formula  symmetry  method  energy of formation [eV/atom]
intermetallic HfPdAl  P-62m  r²SCAN  -0.77